* InGaZnO$_{4}$ (amorphous, quench rate = 3 K/ps), O atom (bonded to 1 In, 1 Ga and 2 Zn; 3.17 Å from the defect) at interstitial H (charge -1; as a hydroxyl; nearest metals Ga at 2.4 Å, Zn at 2.5 Å, Ga at 2.5 Å, Zn at 2.7 Å and Zn at 2.8 Å): r2SCAN meta-GGA (remark: not checked against measurements; a learned potential made the glass; it may ionize in a larger cell; metals trap two of the electrons, and in HSE06 such forms are almost never as stable as charge +1; includes a lasting rearrangement of the glass; without the cell's charged background, about 0.2 eV higher per unit of positive charge; with the core hole its sign may differ) O 1s XPS binding energy shift (initial-state approximation) referenced to the mean of all O sites in the defect-free film 0.22 eV, defect-induced initial-state shift in the O 1s binding energy of the same atom -0.29 eV